Simulation summary

Formula, Case, Functional, Remark, Most stable defect charge state with the Fermi energy at the amorphous HfO2 valence-band edge [e], Equilibrium charge state at EF = EC in a-HfO2 [e]
oxygen vacancy (V_O) close to the interface between amorphous HfO2 and amorphous Al2O3, 5.0 Å into the amorphous Al2O3 from interface 1, DFT (r2SCAN), one site in one model; shallow levels aren't counted; includes a wider rearrangement of the stack; a lower state of another sort isn't counted; a lower structure may be missing, 2, 0.00
interstitial O near the interface of amorphous HfO2 on amorphous SiO2, "3.4 Å into the amorphous HfO2 from interface 2, bonded to 2 O at charge +2, bonded to 4 Hf at charge -2", TASK, one site in one model; shallow levels aren't counted; includes a wider rearrangement of the stack; the defect moves or rebonds away from this site, 0.00, -2